Computed values

When the (010) facet of TiO2-II (Pbcn) (11.0 Å thin film) is calculated with HSE, the CBM depth below vacuum is 4.01 eV. Measurements on TiO2 (rutile, P42/mnm) find an electron affinity of 3.9 eV (approximate).
When the (001) facet of low cristobalite (SiO2) (5.3 Å thin film) is calculated with GGA-PBEsol, the CBM depth below vacuum is 4.42 eV. As measured, SiO2 (amorphous) has an electron affinity of 0.9 eV (298 K).
We ran LDA on a 2D form of GeTe and found that its CBM depth below vacuum is 3.67 eV.
When a 2D form of BN (P-6m2) (2-layer-thick film) is calculated with LDA (remark: doubtful), the CBM depth below vacuum is 1.81 eV. In experiments on BN (cubic, F-43m), the electron affinity is -0.3 eV.
When the (10-10) surface of wurtzite InAs (P63mc) (14.9 Å film) is calculated with WC, the CBM depth below vacuum is 4.45 eV. As measured, InAs (cubic, F-43m) has an electron affinity of 4.9 eV.
We ran GGA-PBEsol on neutral antisite Se on the S sublattice (Se_{S}) (site 2 of 4) in a sheet of Hf3S4Se2 (27-atom simulation cell) (remark: doubtful) and found that its CBM depth below vacuum is 5.00 eV.
We ran LDA on the (10-10) surface of NaLi2H3 (P-3m1) (13.1 Å film) and found that its CBM depth below vacuum is 1.39 eV.
We ran PBE+D3(BJ) on the (11-20) facet of MgGeN2 (P3m1) (4.9 Å thin film) and found that its CBM depth below vacuum is 4.28 eV.
When the (100) facet of strontium gallium tantalum oxide Sr2GaTaO6 (I4/m) (11.1 Å thin film) is calculated with r²SCAN, the CBM depth below vacuum is 2.33 eV.
We ran PBE+D3 on a 2D form of CdI2-type MgI2 (2-layer-thick film) and found that its CBM depth below vacuum is 2.76 eV.
We ran HSEsol on the (100) facet of zirconium oxide ZrO2 (P42/nmc) (8.9 Å thin film) and found that its CBM depth below vacuum is 1.60 eV. In experiments on ZrO2 (phase not stated), the electron affinity is 2.07 eV.
When the (110) facet of ordered Sn0.5Ge0.5O2 (I41md) (9.4 Å thin film) is calculated with GGA-PBE, the CBM depth below vacuum is 6.46 eV.
When a 2D form of ordered Hf0.75Ti0.25Se2 (C2/m) (1 monolayer) is calculated with PBE+D3(BJ) (remark: doubtful: the cell's symmetry or starting geometry may have kept it from a lower structure), the CBM depth below vacuum is 5.25 eV.
We ran GGA-PBEsol on the (001) facet of ordered Zr0.5Ti0.5O2 (I41/a) (10.4 Å thin film) and found that its CBM depth below vacuum is 4.31 eV.
We ran GGA-PBEsol on the (010) facet of ordered HgS0.5Se0.5 (Cm) (4.3 Å thin film) and found that its CBM depth below vacuum is 4.08 eV.
When the (001) facet of TiGe2O6 (C2/c) (7.9 Å thin film) is calculated with GGA-PBEsol, the CBM depth below vacuum is 6.98 eV.